{"compound": "ordered Sc0.5Al0.5N", "space_group": "P4/mmm", "system": "biaxially strained by +1.6% in the (110) plane", "method": "DFT (LDA)", "lowest zone-center optical phonon frequency (negative if imaginary) [1/cm]": 105.8}
{"compound": "SbB3N4", "space_group": "P-6m2", "system": "on the lattice of AlB3N4", "method": "rev-vdW-DF2", "density of states N(E) averaged over approximately EF ± 0.2 eV [states/eV per atom]": 0.097}